Computed values

optB88-vdW//r²SCAN+rVV10 gives Mo(CO)6 adsorbed on a full inhibitor layer of (dimethylamino)trimethylsilane (bound by SiMe3(NMe2) → SiC5H14N* + ½ H2; 2.0 per nm²) on bare W(110) slab (1.48 nm² cell) (remark: not checked against measurements; it binds more strongly between the inhibitors) a molecular E_ads, negative for exothermic adsorption of -0.61 eV.